First-principles data

According to r2SCAN+D3(BJ), NiTeBr (C2/m, No. 12) has a mean bond length between the Ni site and its 6 nearest neighbours of 2.536 Å.

According to PBEsol, FeNi2S4 (Fd-3m) (on the lattice of FeCr2S4) has a mean bond length between the Ni site and its 6 nearest neighbours of 2.345 Å.

According to r2SCAN+rVV10, MgNi2Cl6 (C2/m, No. 12) has a mean bond length between the Ni site and its 6 nearest neighbours of 2.400 Å.

According to r²SCAN, Ni2Ge3 (C2/c) has a mean bond length between the Ni site and its 6 nearest neighbours of 2.372 Å.

According to r²SCAN, NiSe2 (C2/m, No. 12) has a mean bond length between the Ni site and its 6 nearest neighbours of 2.423 Å.